Bi1 F2 S2 Sb1 in No. 31 / r2SCAN+D3(BJ)-ATM+SOC (remark: doubtful: the cell and its end members may not have kept one structure) / mixing enthalpy with respect to Pnma BiSF and Pnma SbSF: 5.397 meV per atom
Bi3 F4 S4 Sb1 in No. 6 / PBEsol+D3(BJ) (remark: doubtful: it includes the strain energy of another functional's geometry) / mixing enthalpy with respect to Pnma BiSF and Pnma SbSF: 1.788 meV per atom